Calculations on Mg3Y3RhAgZn (P-6) with PET-MAD-S 1.6 (machine-learned potential) yield a bulk modulus of 59 GPa.
With vdW-DF-cx, we obtain for PbSnS3 (Pm-3m) (P = 12 GPa) a bulk modulus of 110 GPa.